Calculated properties

Q: What does transition-state theory on r²SCAN+rVV10 give for bis(cyclopentadienyl)ruthenium adsorbed on a full inhibitor layer of butanethiol (bound by BuSH → C4H9S* + ½ H2; 5.7 per nm²) on clean ruthenium (0001) surface (at a gas pressure of 10 Pa, in a 1.57 nm² simulation cell) (remark: not checked against measurements; with estimated vibrations)?
A: The log10 of the equilibrium fractional coverage by the intact molecule, ignoring reactions (250 °C) is -8.2.